## ScAu₄ in I4/m, #87
DFT-r2SCAN results
bulk modulus: 144 GPa

## Mn₂B₂H in I4₁/amd, #141
DFT-r2SCAN results
calculated band gap: 0.0 eV

## Zr₃Nb₂Ge₃ in P6₃/mcm, #193
DFT-r2SCAN results
formation energy: -0.8 eV/atom

## (100)-oriented MnIn₂O₄ surface in Fd3̄m, #227
r2SCAN+U results
remark: may be polar
surface energy: 1.5 J/m2

## Ra₂HgSn in Fm3̄m, #225, temperature: 600, bands: hse06, carriers: holes, doping: 19
strained cells' stresses (r2SCAN) results
longitudinal modulus, as AMSET was given it: 48 GPa

## CuBO2 in I-4m2
DD-RSH-CAM with spin-orbit coupling results
calculated band gap: 4.0 eV

## CaSO4 in Pmn21
DFT-HSE06 results
calculated least direct gap: 8.47 eV

## CuFe₂InSe₄ in I4̄2m, #121
DFT-HSE06 results
calculated least direct gap: 2.08 eV

## Ca2Sc4SiS5 in P2/m
DFT-r2SCAN results
ratio of the second-greatest to the greatest of the three principal plasma energies: 0.98
share of sunlight that a flat surface absorbs: 64 %
transmittance of daylight through a film 200 nm thick: 0.00 %
plasmonic quality −ε1/ε2 at 555 nm: 0.00
reflectance at 555 nm: 24 %
contrast of the reflectance between polarisations at 555 nm: 8 points

## Cu2S in Pn-3m
r2SCAN+rVV10 results
formation energy: -0.1 eV/atom
measured: Cu2S (phase not stated): formation enthalpy -79.5 kJ/mol

## MnAg₃ in Pm3̄m, #221
DFT-r2SCAN results
formation energy: 0.1 eV/atom

## barium cuprate in Cmcm, #63
r2SCAN+U results
net magnetic moment: 0.0 μB/atom